First-principles data

1. interstitial H near the interface of Al2O3 on As-terminated In0.5Ga0.5As(001), 1.2 Å into the In0.5Ga0.5As from interface 2, the lower As-terminated (001) face of In0.5Ga0.5As against Al2O3, bonded to 1 As at charge +1, bonded to 1 As at charge -1, Fermi level at the VBM of In0.5Ga0.5As, against H2 molecules: r²SCAN (remark: one site in one model; includes a wider rearrangement of the stack; not checked against measurements) E$_{form}$(q = -1) 0.31 eV
2. carborundum [P6$_{3}$mc, hexagonal], interstitial lithium at the (0001) quadruple Shockley stacking fault, (4,4) in Zhdanov notation,, 4H polytype, Zhdanov numbers counted towards the Si face, charge +1, relative to its lowest site in the bulk on the polar fault's lower-energy side: HSE06 on r2SCAN geometries (VASP) (remark: not checked against measurements; uncertain by about 0.01 eV from the potential step across the fault) E$_{site}$ (2.2 Å from the fault midplane toward the anion face, neighbors: 4 C) 0.123 eV, E$_{site}$ (4.7 Å from the fault midplane toward the anion face, neighbors: 4 C) 0.065 eV
3. gaseous WF5, name: tungsten pentafluoride: r2SCAN-D4//ωB97X-D3(BJ) (remark: not checked against measurements) vertical IE 9.14 eV, ionization energy (adiabatic) 8.70 eV, EA_v 1.27 eV, electron affinity (adiabatic) 2.13 eV, vertical photodetachment energy of the anion 2.83 eV
4. SiN* → N* + Si* on the Si-terminated (111) surface of CoSi$_{2}$: r2SCAN+rVV10//rev-vdW-DF2 (remark: the same calculation in rev-vdW-DF2 missed its lab check; the surface itself rearranges) activation barrier relative to the adsorbed reactant 1.51 eV
5. the gas-phase reaction In(iPr)Cl2 → InCl2 + iPr: a collision-limit estimate on PBE0-D3(BJ) (remark: not checked against measurements) log10(k∞,max/s⁻¹) at 200 °C -4.1, log10(k∞,max/s⁻¹) at 300 °C 0.0, log10(k∞,max/s⁻¹) at 400 °C 2.9
6. zirconium(III) nitride [Fm$\bar{3}$m, cubic], 1/2[1$\bar{1}$0](111) slip: RPBE on r2SCAN geometries (remark: not checked against measurements) unstable stacking energy, atoms relaxed only perpendicular to the fault plane 1909 mJ/m²
7. the reaction BN* → B* + N* on Si-terminated TaSi2(10-12): harmonic transition-state theory on RPBE//rev-vdW-DF2 (remark: the surface itself rearranges) log10 of the reverse reaction rate per site in s⁻¹ at unit coverages and 300 °C 4.3
8. Ni5Al3 [Cmmm], Al vacancy, with the a axis shorter than b: RPBE + transition-state theory with r2SCAN vibrations (remark: the same calculation in r2SCAN missed its lab check on diffusion in compounds; a lower path may exist) lg D of the migrating defect in the [100] direction (a axis), D in cm² s⁻¹, 300 °C -19.4
9. TaCl$_{5}$/a-SiO$_{2}$ with 4.1 surface OH groups per nm², coverage 0.69 per nm², intact: RPBE-D3//r2SCAN+rVV10 (remark: the same calculation in r2SCAN+rVV10 missed its lab check; one small patch, and a learned potential made the glass; the surface is metastable, as it has a lower form) ΔE$_{ads}$ (negative means binding) -0.96 eV
10. sublimation 1/2 Zr2(acac)2(OiPr)6(s) → ZrC14H28O5(g), molecular crystal, space group P-1, 1 formula unit per primitive cell: r2SCAN+rVV10//rev-vdW-DF2 (remark: the same calculation in rev-vdW-DF2 missed its lab check on differences between like compounds; the volume may be wrong, to judge by measurements) ΔE$_{sub}$ (static, no vibrations) 185.1 kJ/mol, latent heat of sublimation at 298 K 181.6 kJ/mol
11. bare monoclinic-phase HfO$_{2}$ (001) substrate, surface Hf atom (bonded to 6 O, and to Cl of the adsorbate; 1.1 Å below the adsorbate-free surface's top heavy atom) beside reacted TiCl4 (split into Cl3Ti (on Hf and O) and Cl (on Hf)), coverage 0.95 per nm²: PBEsol ΔSCF on r2SCAN+rVV10 geometries (remark: its lab check passed, but had no case like this; the surface is metastable, as it has a lower form; its calibration, in a metal, may not carry over; other products may be lower; less sure for a transition metal in a compound) Hf 4f7/2 core-level binding energy (CLBE, from the surface's pre-adsorption vacuum level, aligned to one measured peak) 21.63 eV
12. ZnO [P63mc], interstitial Li at the prismatic stacking fault on (11-20), with a shift of 1/2[1-101], charge +1: HSE06 on r2SCAN geometries (remark: not checked against measurements) defect–fault interaction energy at the energetically preferred fault site, negative if attractive -0.482 eV
13. bare Ru(0001), reaction MoCl5 → MoCl4* + Cl* at a full inhibitor layer of (dimethylamino)trimethylsilane (bound by SiMe3(NMe2) → SiC5H14N* + ½ H2; 1.9 per nm²), 1.57 nm² cell: r2SCAN+rVV10 (remark: not checked against measurements; the inhibitors move aside, over an unknown barrier) transition-state energy relative to the separated reactants -5.05 eV, E$_{a}$ from the adsorbed state 0.10 eV, change in transition-state energy due to the inhibitor (inhibited − uninhibited, most favorable site on each) 0.77 eV, reaction energy from the separated reactants to the adsorbed products -5.49 eV
14. MeNH2 adsorbed on amorphous Al2O3 with 7.2 OH per nm², coverage 0.90 per nm², intact: RPA@PBEsol//r2SCAN+rVV10 (remark: not checked against measurements; one small patch, and a learned potential made the glass; the surface is metastable, as it has a lower form) ΔE$_{ads}$ (negative means binding) -1.29 eV
15. gold [Fm$\bar{3}$m, cubic], unsupported 1.91-nm-thick nanosheet with (111) faces, made, 8 atomic layers, 300 K, current along [10-1]: PBEsol + non-self-consistent spin-orbit coupling on rescaled r2SCAN geometries (remark: not checked against measurements) ballistic-limit G/W 22.7 G₀/nm, ballistic conductance per unit cross-sectional area 0.931 ×10¹⁵ S/m², ballistic conductance per unit area normalised by its bulk value 1.02, CRTA conductivity divided by the bulk value at identical τ 0.964
16. LaAg2In [Fm-3m], r2SCAN structure: LAK (remark: the lattice has imaginary phonons at 295 K in one or more functionals) ⟨v$_{F}$⟩ 6.84 ×10⁵ m/s